According to r²SCAN, monoclinic rhodium iridium boride RhIr₅B₄ in C2/m has a DOS(EF) (with SOC) of 0.35 per eV per atom and an E_coh (SOC) of 6.44 eV/atom.
At the r²SCAN level, hexagonal zirconium ruthenium selenide Zr₆RuSe₂ in P-62m shows a N(EF) of 0.69 per eV per atom.
According to r²SCAN, tetragonal strontium nickel palladium antimonide Sr₂NiPd₃Sb₄ in P-4m2 has an occupation n_3d per Ni atom of 9.0, a barycentre of the filled part of the Ni 3d band referenced to the Fermi energy of -1.47 eV, an occupation n_4d per Pd atom of 9.4, a barycentre of the filled part of the Pd 4d band referenced to the Fermi energy of -3.41 eV, an occupation n_5s per Sb atom of 1.7 and a barycentre of the filled part of the Sb 5s band referenced to the Fermi energy of -9.68 eV.
According to r2SCAN shifted to the HSE06 gap, monoclinic sodium yttrium zirconium sulfide NaYZrS₄ in P2/m has a long-wavelength refractive index of 2.43, an ε∞ of 5.90, an index of refraction at 589 nm of 2.67, a birefringence Δn at long wavelengths of 0.298, a birefringence value (Δn) at λ = 589 nm of 0.436 and a photon energy hν at the 1 per micron onset of direct absorption of 3.02 eV.
According to r²SCAN, tetragonal calcium gallium phosphide Ca₄GaP in P4/mmm has a perceptual lightness L* of 61, a CIELAB a* (+ red, − green) of 2, a CIE b* of -2 and a C* of 3.
According to r2SCAN+rVV10, rhombohedral Y₈ZnTe₄Se₃ in R-3m has an elastic tensor component C11 of 117 GPa, an elastic tensor component C12 of 36.5 GPa, an elastic tensor component C13 of 50.9 GPa, an elastic tensor component C33 of 106 GPa, an elastic tensor component C44 of 55.3 GPa and an elastic tensor component C14 of -22.4 GPa.
At the r²SCAN level, Ti2C in R-3m shows a formation energy of -0.7 eV/atom.
According to r2SCAN+U, hexagonal lanthanum iron oxide LaFe₁₂O₁₉ in P6₃/mmc has an atomic volume of 11 A^3/atom.